Compound  Space group  Case  Theory  Remark  Result
Sr2TiNbO6  P4/mmm  -2.4% biaxial strain in the (110) plane  LDA  -  density of electronic states g(E) within roughly 0.2 eV on either side of the Fermi level 0.183 states/eV per atom
TaW$_3$  Ama2, no. 40  uniaxially strained by +2.25% along [001]  PBEsol  -  density of electronic states g(E) within roughly 0.2 eV on either side of the Fermi level 0.645 states/eV per atom
CoHf$_2$NiSi$_2$  R3m, no. 160  uniaxially strained by +0.5% along [0001]  LDA  -  density of electronic states g(E) within roughly 0.2 eV on either side of the Fermi level 1.382 states/eV per atom; largest on-site spin moment 0.000 Bohr magnetons
GaInNSb  Pmc2$_1$, no. 26  uniaxially strained by -2% along [001]  PBEsol  -  density of electronic states g(E) within roughly 0.2 eV on either side of the Fermi level 0.125 states/eV per atom; ΔE vs. the undeformed cell 2.984 meV atom⁻¹; uniaxial stress (+ tensile, − compressive) -2.243 GPa
NiIn2SnO6  P-6m2  -  PBEsol  -  density of electronic states g(E) within roughly 0.2 eV on either side of the Fermi level 0.133 states/eV per atom
NbO$_4$Ti  I$\bar{4}$m2, no. 119  [001] axis strained by +4.5%, remaining dimensions unchanged  PBEsol  -  density of electronic states g(E) within roughly 0.2 eV on either side of the Fermi level 0.620 states/eV per atom; spin polarization near E$_F$ 74.52 %; largest on-site spin moment 0.466 Bohr magnetons; ΔE vs. the undeformed cell 10.73 meV atom⁻¹; uniaxial stress (+ tensile, − compressive) 6.781 GPa
SnOS  P4/nmm  -  LDA  -  density of electronic states g(E) within roughly 0.2 eV on either side of the Fermi level 0.469 states/eV per atom
MoRu  R$\bar{3}$m, no. 166  -  PBEsol  -  density of electronic states g(E) within roughly 0.2 eV on either side of the Fermi level 1.006 states/eV per atom; mean Fermi speed 5.739 10⁵ m/s
Co$_3$Cu  R$\bar{3}$m, no. 166  -  LDA (VWN)  doubtful  density of electronic states g(E) within roughly 0.2 eV on either side of the Fermi level 1.061 states/eV per atom; mean Fermi speed 2.905 10⁵ m/s
Fe$_2$LaSi$_2$  I4/mmm, no. 139  -  RPBE  -  density of electronic states g(E) within roughly 0.2 eV on either side of the Fermi level 0.764 states/eV per atom
GeInSbTe₄  I4̄m2  on the lattice of GeBiSbTe4  LDA  doubtful  density of electronic states g(E) within roughly 0.2 eV on either side of the Fermi level 0.346 states/eV per atom
AuPdSn$_8$  C222, no. 21  +1.6% equibiaxial strain in (010)  rSCAN  -  density of electronic states g(E) within roughly 0.2 eV on either side of the Fermi level 0.365 states/eV per atom; ⟨σ$_∥$⟩ (tension positive) 1.550 GPa